DFT results

With HSE06, we obtain for K₃AuC₄N₄ in #161 (remark: doubtful: the cell isn't fully relaxed) an E_f of -0.17 eV/atom.
With optB86b-vdW, we obtain for ScHf₃N₂S₂ in #156 an E_f of -1.86 eV/atom.
With BLYP, we obtain for VRh in #221 (remark: doubtful: the cell is unstable against strain in DFT) an elastic constant C11 of 133.8 GPa, an elastic constant C12 of 199.6 GPa and an elastic constant C44 of 69.69 GPa.
Calculations on Zn₂Al₂Se₃Te₂ in #164 with vdW-DF3-opt2 yield an E_f of -0.49 eV/atom.
Calculations on TaPt in #123 with r2SCAN-L yield an E_f of -0.59 eV/atom.
Calculations on LiAuMoSe₄ in #82 with r2SCAN yield a V/N of 27.3 Å³ per atom.
With PBEsol, we obtain for AgCuZn2 in Pmm2 a bulk modulus of 124 GPa.
With HSE06, we obtain for BaSrAu₄Ag₂Zn₄ in #12 an electronic DOS in a window of about ±0.4 eV centered on the Fermi energy of 0.314 states/eV per atom.